| compound | symmetry | method | shear modulus [GPa] | Young's modulus [GPa] |
|---|---|---|---|---|
| NaAsN₂ | I4̄2d | r2SCAN+rVV10 | 59 | 150 |
| Zn₂Ga₂O₅ | R3m | DFT-r2SCAN | 53 | 145 |